[DFT-PBEsol] Sc3Hf2TaCo6 (space group Cmmm), on the lattice of Sc3Hf2TaIr6: average DOS within approximately ±0.4 eV of the Fermi level = 0.934 states/eV per atom, spin polarization near the Fermi level = 1.73 %, shear modulus (VRH average) = 37.26 GPa, Young's modulus E in the Hill approximation = 97.22 GPa, largest single-site spin moment (m_max) = 0.247 Bohr magnetons, Poisson's ratio (Hill) = 0.305
[DFT-r2SCAN] GaFe (space group Pm-3m) (remark: doubtful: it relaxed to a cell whose proportions differ from the given one's by over 8%): average DOS within approximately ±0.4 eV of the Fermi level = 0.677 states/eV per atom, spin polarization near the Fermi level = -55.72 %, largest single-site spin moment (m_max) = 2.404 Bohr magnetons
[DFT (LDA)] HfZr3STe7 (space group P3m1), +1.6% biaxial strain in the (0001) plane: average DOS within approximately ±0.4 eV of the Fermi level = 0.344 states/eV per atom
[DFT-r2SCAN] SnHg2Cd3Se6 (space group C2): average DOS within approximately ±0.4 eV of the Fermi level = 0.141 states/eV per atom
[DFT-r2SCAN] Mg3Y2Lu2Co2 (space group C2/m), C2/m order with 42% unlike pairs: average DOS within approximately ±0.4 eV of the Fermi level = 0.820 states/eV per atom, configurational energy (P2/m ordering taken as zero) = -8.240 meV/atom
[DFT-r2SCAN] V3Cr4 (space group R-3), at 5 GPa: average DOS within approximately ±0.4 eV of the Fermi level = 0.839 states/eV per atom
[rSCAN] Fe2TeS6 (space group P42/mnm), at 15 GPa: average DOS within approximately ±0.4 eV of the Fermi level = 0.429 states/eV per atom, spin polarization near the Fermi level = -28.68 %, largest single-site spin moment (m_max) = 1.382 Bohr magnetons
[DFT (LDA)] NbP6O12 (space group R-3): average DOS within approximately ±0.4 eV of the Fermi level = 0.273 states/eV per atom
[N12] HfRhPb (space group Pnma), +1.5% uniaxial strain along [100]: average DOS within approximately ±0.4 eV of the Fermi level = 0.588 states/eV per atom
[optPBE-vdW] Ru2SiGe (space group P3m1) (remark: doubtful): average DOS within approximately ±0.4 eV of the Fermi level = 0.233 states/eV per atom
[DFT (LDA)] V9Nb2 (space group C2/m), at 9 GPa: average DOS within approximately ±0.4 eV of the Fermi level = 1.524 states/eV per atom
[vdW-DF3-opt1] Ba3La6CoCu2 (space group P-31c): average DOS within approximately ±0.4 eV of the Fermi level = 1.581 states/eV per atom
[DFT-PBEsol] Nb8Co4SnSb3 (space group Cm): average DOS within approximately ±0.4 eV of the Fermi level = 0.871 states/eV per atom
[DFT (LDA)] ZrSeTe (space group P1): average DOS within approximately ±0.4 eV of the Fermi level = 0.245 states/eV per atom
[DFT (LDA)] TaW2ReS8 (space group Cm): average DOS within approximately ±0.4 eV of the Fermi level = 0.358 states/eV per atom
[BEEF-vdW] Pd8Zn2Bi (space group C2/m): average DOS within approximately ±0.4 eV of the Fermi level = 0.474 states/eV per atom
[DFT-r2SCAN] W5Mo7 (space group P2/m), -2% biaxial strain in the (001) plane (remark: doubtful): average DOS within approximately ±0.4 eV of the Fermi level = 0.501 states/eV per atom
[vdW-DF2] Nb2Cu3Ti (space group P63/mmc): average DOS within approximately ±0.4 eV of the Fermi level = 0.836 states/eV per atom
[DFT-r2SCAN] CuCr5Se8 (space group F-43m): average DOS within approximately ±0.4 eV of the Fermi level = 0.278 states/eV per atom, spin polarization near the Fermi level = 89.14 %, largest single-site spin moment (m_max) = 3.575 Bohr magnetons
[rSCAN] ZrTiVN3 (space group P-3m1), P-3m1 order with 33% unlike pairs: average DOS within approximately ±0.4 eV of the Fermi level = 0.539 states/eV per atom
[r2SCAN+D3(BJ)] Hf3TiO2 (space group C2/m), on the lattice of Hf3ZrO2: average DOS within approximately ±0.4 eV of the Fermi level = 0.399 states/eV per atom
[DFT (LDA)] Sn3C6Si5 (space group R3m): average DOS within approximately ±0.4 eV of the Fermi level = 0.168 states/eV per atom
[LDA (VWN)] Hf4AlC3 (space group P63/mmc), on the lattice of Hf4InC3: average DOS within approximately ±0.4 eV of the Fermi level = 0.235 states/eV per atom
[DFT-r2SCAN] HfTa2Cu3Zn6 (space group Cmm2): average DOS within approximately ±0.4 eV of the Fermi level = 0.435 states/eV per atom
[DFT (LDA)] Ba6NiAu (space group P-31c): average DOS within approximately ±0.4 eV of the Fermi level = 0.916 states/eV per atom
[DFT-r2SCAN] FeCo10Ni (space group Pmm2): average DOS within approximately ±0.4 eV of the Fermi level = 0.794 states/eV per atom, spin polarization near the Fermi level = -66.25 %, largest single-site spin moment (m_max) = 2.744 Bohr magnetons
[DFT-HSE06] Mo4Mn5CrFe2 (space group C2/m): average DOS within approximately ±0.4 eV of the Fermi level = 0.737 states/eV per atom
[TASK] W5MoN6 (space group P3m1): average DOS within approximately ±0.4 eV of the Fermi level = 0.616 states/eV per atom
[BEEF-vdW] Pt4Au2InGa (space group P4/mmm): average DOS within approximately ±0.4 eV of the Fermi level = 0.321 states/eV per atom
[LAK] TaB12 (space group Fm-3m): average DOS within approximately ±0.4 eV of the Fermi level = 0.118 states/eV per atom
[DFT-PBEsol] ZrNbMn2 (space group I41/amd), spins ferromagnetic: average DOS within approximately ±0.4 eV of the Fermi level = 0.874 states/eV per atom, spin polarization near the Fermi level = -16.42 %, largest single-site spin moment (m_max) = 0.277 Bohr magnetons
[DFT (LDA)] 4Hb-tantalum disulphide (space group P63/mmc), +1% biaxial strain in the (0001) plane: average DOS within approximately ±0.4 eV of the Fermi level = 0.542 states/eV per atom